Computed values

SrSi4O9 (space group P-6c2, hexagonal) | evGW@r2SCAN | computed smallest valence-to-conduction band gap at the same k-point: 8.107 eV
C4H11NO2Te (space group Pmn21, orthorhombic) | evGW@r2SCAN | computed smallest valence-to-conduction band gap at the same k-point: 6.463 eV
Al2GaIn2Sb5 (space group I-4m2, tetragonal) | B3LYP | computed smallest valence-to-conduction band gap at the same k-point: 1.091 eV
Zn3Hg3S2Se4 (space group P3m1, trigonal) | SCAN0 | computed smallest valence-to-conduction band gap at the same k-point: 1.439 eV